Calculated properties

Compound, Space group, Case, Method, Remark, Result, measured
Na4CoGa3O8, R-3m, "(11-26) surface, no spin", r²SCAN+rVV10, -, surface energy 1.60 J/m², -
WSeS, "R3m, no. 160", carriers: holes, "full matrix elements in PBEsol, on HSE06's bands", -, hole mobility from full matrix elements 650 cm²/(V s), -
Na2GaAlSn4, "P21, no. 4", (10-1) facet, r2SCAN, -, ionization potential 4.06 eV, -
Be3SiAs2Se2, P-4m2, (001) surface, r2SCAN, -, surface energy 0.89 J/m², -
Sr2PbZrO6, "P21/c, no. 14", -, r2SCAN, -, calculated band gap 2.80 eV, -
NaGeB6, "Imma, no. 74", -, HSE06, -, calculated band gap 2.76 eV, -
LaMn2ThTe8, "P4mm, no. 99", "wavelength: 633, thickness: 10", "r²SCAN+rVV10, for the best-conducting or the mean polarisation", above a zero of ε1 at 1.89 eV that is too damped to count, energy of the lowest plasmon for the best-conducting or the mean polarisation 15.76 eV, -
Cu3Ta7O19, "P63/mcm, no. 193", -, r²SCAN+U, -, bulk modulus 199 GPa, -
Na4CrSbO6, "C2, no. 5", -, r²SCAN+U, -, shear modulus 69 GPa; Young's modulus 170 GPa, -
Tb3PS2, Immm, -, PBEsol, -, energy of formation -2.03 eV per atom, -
RbNbSe3, "P212121, no. 19", "(110) facet, another cut", r²SCAN+rVV10, -, surface energy 0.41 J/m², -
PtS, "P42/mmc, no. 131", -, HSE06, -, calculated least direct gap 1.82 eV; density 10.13 g/cm³; energy above competing phases -197 meV/atom, "band gap 0.64 eV (tetragonal, B17, polycrystal, thermal gap, p-type), density 10.25 g/cm³"
Ag2CdGeTe3Se, Cm, -, r²SCAN+rVV10, -, calculated band gap 0.24 eV, -
OsB, P-6m2, (11-20) surface, PBEsol, -, surface energy 3.77 J/m², -
TlIn3S3, "Pnnm, no. 58", "temperature: 600, bands: hse06, carriers: electrons, doping: 19", phonons at Γ and the response to a field (r²SCAN), -, "static permittivity, as AMSET was given it 19.1; polar phonon's effective energy 22 meV", -
NaCuO2, Cmcm, temperature: 300, "Boltzmann equation in PET-MAD, on a structure that the potential relaxed and DFT didn't", -, "mean lattice thermal conductivity at 300 K by the Boltzmann equation in a learned potential 8.82 W/(m K); lattice thermal conductivity in its best direction at 300 K by the Boltzmann equation in a learned potential 18.33 W/(m K); lattice thermal conductivity in its worst direction at 300 K by the Boltzmann equation in a learned potential 3.87 W/(m K); ratio of the best direction's lattice thermal conductivity to the worst's at 300 K by the Boltzmann equation in a learned potential 4.74; mean lattice thermal conductivity with one isotope of each element at 300 K by the Boltzmann equation in a learned potential 8.90 W/(m K); mean width of the phonons, as a share of their frequency, at 300 K by the Boltzmann equation in a learned potential 2.40 %", -
ScTiN2, "R-3m, no. 166", -, r2SCAN, -, net moment 0.00 μB per atom, -
Lu7BiMo4O24, "C2, no. 5", -, r²SCAN+U, -, density 8.22 g/cm³; energy above competing phases 14 meV/atom, -
CdZnSi2P4, "I-4, no. 82", -, an optimally tuned hybrid with spin-orbit coupling, -, calculated band gap 2.19 eV, -
Rb2Mn3Te4, "Ibam, no. 72", -, r²SCAN+rVV10, -, net moment 0.00 μB per atom, -
LaY(BO3)2, Pmn21, -, HSE06, -, volume 11.5 Å³ per atom, -
Co2Mn10S7, P-4m2, -, r2SCAN, -, density 4.19 g/cm³; energy above competing phases 122 meV/atom; cohesive energy 4.05 eV/atom; states at Fermi level 0.02 per eV per atom, -
Li2Ti5Mo3O20, "Pnc2, no. 30", -, r²SCANh, -, energy of formation -2.73 eV per atom, -
IrBe4Al, "F-43m, no. 216", -, r²SCAN+rVV10, -, bulk modulus 194 GPa, -